Simulation summary

the reaction Mo(N(CH3)2)4* → Mo(N(CH3)2)3* + N(CH3)2* on Mo(110) precovered with 1.7 N(CH3)2 per nm², 1.75 nm² cell
functional: RPBE//rev-vdW-DF2
remark: the top lies below the separated reactants or products
E_TS − E(gas-phase reactant): 0.22 eV
transition-state destabilisation relative to the clean surface, both energies referenced to the gas (positive = less stable): 0.74 eV

reaction Ru(EtCp)(dmpd)* → Ru(CH3C(CH)CHC(CH2)CH3)(EtCp)* + H* on Ru(0001) precovered with 1.3 (EtCp) per nm², 1.59 nm² cell, dmpd: 2,4-dimethylpentadienyl
functional: RPBE//rev-vdW-DF2
remark: the barrier may be too high, as the path starts above the reactants' lowest state; any barrier to entering the layer is left out
E_TS − E(gas-phase reactant): 2.66 eV

dissociation of MoO2Cl2* into MoOCl2* and O* on the Si-terminated (112) surface of tetragonal MoSi2 precovered with 16.9 Si/nm², 1.24 nm² surface supercell
functional: r2SCAN+rVV10//rev-vdW-DF2
remark: the same calculation in rev-vdW-DF2 missed its lab check on clean surfaces' barriers; the layer has a lower arrangement that the search missed; the saddle has no imaginary mode on a rigid slab; the surface itself rearranges; counts from the reactant's rearranged layer; the top may be too high, as its layer is in a higher form than the reactant's; the saddle is mainly another motion than the bond's breaking; further bonds break past the saddle
E_TS − E(gas-phase reactant): -2.65 eV

dissociation of adsorbed NH3 into adsorbed NH2 and H on F-precovered Ir(111) (7.8 F atoms per nm²), 1.03 nm² surface supercell
functional: RPBE//rev-vdW-DF2
remark: any barrier to entering the layer is left out
E_TS − E(gas-phase reactant): 0.18 eV

reaction HBr* → Br* + H* on Si-terminated C54-TiSi2(111) precovered with 18.4 Si per nm², 1.36 nm² surface supercell
functional: rev-vdW-DF2
remark: this method missed its lab check on clean surfaces' barriers; the surface itself rearranges; the layer rearranges into a lower form than its reference; the layer is metastable; a lower path, on which other bonds change too, may exist
E_TS − E(gas-phase reactant): -0.51 eV

dissociation of adsorbed HCOOH into adsorbed HCOO and H on Cl-precovered Rh(111) (6.0 Cl atoms per nm²), 1.01 nm² surface supercell
functional: RPBE//rev-vdW-DF2
remark: any barrier to entering the layer is left out
E_TS − E(gas-phase reactant): 0.77 eV